| crystal | space group | case | theory | remark | result |
|---|---|---|---|---|---|
| HfMoSi | Pnma, orthorhombic | (001) surface, 12.3 Å film | DFT-PBE | - | avg. NN distance rNN 2.583 Å; distance between the top and bottom atomic planes of the slab 10.64 Å; minimum nearest-neighbour distance 2.489 Å |
| orthorhombic lead monoxide | - | 2D form, 1 layer | r2SCAN+rVV10 | - | avg. NN distance rNN 2.214 Å; vertical height h between the lowest and highest atoms 2.721 Å; cell length a 4.695 Å; unit-cell parameter b 5.557 Å |
| In | - | (001) film, about 7 Å thick, with Sn for the outermost In | DFT-PBEsol | - | avg. NN distance rNN 3.042 Å; vertical height h between the lowest and highest atoms 4.706 Å; nearest-neighbor distance between a substituted site and the rest of the film 3.042 Å |
| half-Heusler VFeSb | - | (110) surface, 4.0 Å film | DFT-PBEsol | doubtful | avg. NN distance rNN 2.216 Å; distance between the top and bottom atomic planes of the slab 2.664 Å; minimum nearest-neighbour distance 2.050 Å |
| Z-phase NbCrN | - | (100) surface, 4.5 Å film | DFT-PBEsol | doubtful | avg. NN distance rNN 1.962 Å; distance between the top and bottom atomic planes of the slab 3.114 Å; minimum nearest-neighbour distance 1.892 Å |
| CuSnS₂ | P4mm, tetragonal | 2D form, 5 layers | rev-vdW-DF2 | - | avg. NN distance rNN 2.435 Å; vertical height h between the lowest and highest atoms 16.56 Å; average spacing between neighboring layers 3.728 Å |
| InGaSb2 | P3m1 | (11-20) surface, 8.9 Å film | DFT-PBEsol | - | avg. NN distance rNN 2.682 Å; distance between the top and bottom atomic planes of the slab 7.546 Å; minimum nearest-neighbour distance 2.616 Å |
| antimony tritelluride | R3̄m, rhombohedral | 2D form, 2 layers | PBE+D3(BJ) | - | avg. NN distance rNN 3.030 Å; vertical height h between the lowest and highest atoms 17.32 Å; average spacing between neighboring layers 9.954 Å |
| V₂CB | - | thin (110)-oriented layer, about 8 Å thick ({100} on the underlying cubic axes), with Nb for the outermost V | DFT-PBE | - | avg. NN distance rNN 2.085 Å; vertical height h between the lowest and highest atoms 7.029 Å; nearest-neighbor distance between a substituted site and the rest of the film 2.082 Å |
| PtPd₃Ni₂Si₃ | Amm2, orthorhombic | (010) surface, 10.6 Å film | DFT-PBEsol | - | avg. NN distance rNN 2.335 Å; distance between the top and bottom atomic planes of the slab 9.366 Å; minimum nearest-neighbour distance 2.273 Å |
| Hf2SSeTe2 | Cm | sheet, 4 layers | PBE+D3(BJ) | - | avg. NN distance rNN 2.671 Å; vertical height h between the lowest and highest atoms 23.23 Å; average spacing between neighboring layers 6.477 Å |
| ordered Mg₀.₅Zn₀.₅Se | R3m, rhombohedral | (112̄0) surface, 4.0 Å film | DFT (LDA) | - | avg. NN distance rNN 2.369 Å; distance between the top and bottom atomic planes of the slab 2.561 Å; minimum nearest-neighbour distance 2.333 Å |
| InSbTe3 | R3m | sheet, 2 layers | PBE+D3(BJ) | - | avg. NN distance rNN 2.980 Å; vertical height h between the lowest and highest atoms 16.92 Å; average spacing between neighboring layers 9.817 Å |
| Al2AsSb | P3m1 | (11-20) surface, 8.4 Å film | DFT-PBEsol | - | avg. NN distance rNN 2.492 Å; distance between the top and bottom atomic planes of the slab 7.225 Å; minimum nearest-neighbour distance 2.419 Å |
| LaAlO3 | I4/mcm | (100) surface, 8.1 Å film | DFT-PBE | - | avg. NN distance rNN 1.976 Å; distance between the top and bottom atomic planes of the slab 7.393 Å; minimum nearest-neighbour distance 1.829 Å |
| orthorhombic palladium disulfide | - | 2D form, 3 layers | rev-vdW-DF2 | - | avg. NN distance rNN 2.190 Å; vertical height h between the lowest and highest atoms 8.809 Å; average spacing between neighboring layers 3.749 Å |
| Ti₂IrNiGe₂ | Pmn2₁, orthorhombic | (100) surface, 7.7 Å film | DFT-PBE | - | avg. NN distance rNN 2.445 Å; distance between the top and bottom atomic planes of the slab 6.815 Å; minimum nearest-neighbour distance 2.327 Å |
| TiSnS₄ | P2/m, monoclinic | 2D form, 1 layer | PBE+D3(BJ) | - | avg. NN distance rNN 2.473 Å; vertical height h between the lowest and highest atoms 2.923 Å; cell length a 3.516 Å; unit-cell parameter b 6.221 Å |
| Sr₃P₄ | Fdd2, orthorhombic | (010) surface, 8.6 Å film | DFT (r2SCAN) | - | avg. NN distance rNN 2.580 Å; distance between the top and bottom atomic planes of the slab 7.073 Å; minimum nearest-neighbour distance 2.218 Å |
| ScAlO3 perovskite | Pnma | (001) surface, 7.5 Å film | DFT-PBE | - | avg. NN distance rNN 1.926 Å; distance between the top and bottom atomic planes of the slab 6.668 Å; minimum nearest-neighbour distance 1.845 Å |
| Al₃P₂As | I4̄m2, tetragonal | (100) surface, 3.9 Å film | DFT-PBE | - | avg. NN distance rNN 2.329 Å; distance between the top and bottom atomic planes of the slab 2.742 Å; minimum nearest-neighbour distance 2.302 Å |
| ordered Hf₀.₅Zr₀.₅O₂ | P2₁/m, monoclinic | (010) surface, 3.6 Å film | DFT-PBE | - | avg. NN distance rNN 1.994 Å; distance between the top and bottom atomic planes of the slab 1.925 Å; minimum nearest-neighbour distance 1.992 Å |
| MnP-type palladium monosilicide | Pnma, orthorhombic | (100) surface, 11.2 Å film | DFT-PBE | - | avg. NN distance rNN 2.433 Å; distance between the top and bottom atomic planes of the slab 10.19 Å; minimum nearest-neighbour distance 2.385 Å |
| ordered In₀.₂₅Ga₀.₅Al₀.₂₅Sb | R3m, rhombohedral | (112̄0) surface, 4.4 Å film | DFT (r2SCAN) | - | avg. NN distance rNN 2.635 Å; distance between the top and bottom atomic planes of the slab 3.109 Å; minimum nearest-neighbour distance 2.600 Å |